Simulation summary

[HSE06] silicon atom jump along Si(0)-Si(II)-O at the interface between Si(110) and SiO2 (model D, entry 25, with Si-Si distance 2.35 Å and Si-O-Si angle 134°): formation energy relative to the atom in crystalline Si = 2.59 eV, energy change in the hop = 0.950 eV, migration barrier = 1.23 eV